Calculated properties

[SCAN+rVV10] Al3 As3 In1 Sb1 [No. 160]: computed minimum direct band gap = 0.740 eV
[HISS] Nb1 O5 V1 [No. 11], (010)-oriented surface, 7.4 Å thick film: computed minimum direct band gap = 4.313 eV